With r2SCAN+rVV10//rev-vdW-DF2, we obtain for the reaction Sc(Me-amd)3(g) + 3/2 [AlH(CH3)2]2(g) → Al3Sc(s) + 3 CH3CHNCH3(g) + 3/2 C2H4(g) + 3 HCN(g) + 3 H2(g) + 3 CH4(g) (Me-amd: N,N'-dimethylacetamidinate) (remark: this method missed its lab check, putting depositions too far uphill) a Gibbs free energy change at 300 °C for gaseous reactants and products each at 1 bar of 0.45 eV and a Gibbs free energy change at 400 °C for gaseous reactants and products each at 1 bar of -0.96 eV. With rev-vdW-DF2, we obtain for the reaction 1/2 [RuF5]2(g) + 5/4 SiH4(g) → Ru(s) + 5/4 SiF4(g) + 5/2 H2(g) (remark: this method missed its lab check, putting depositions too far uphill) a Gibbs free energy change at 200 °C for gaseous reactants and products each at 1 bar of -11.03 eV, a Gibbs free energy change at 300 °C for gaseous reactants and products each at 1 bar of -11.25 eV and a Gibbs free energy change at 400 °C for gaseous reactants and products each at 1 bar of -11.46 eV.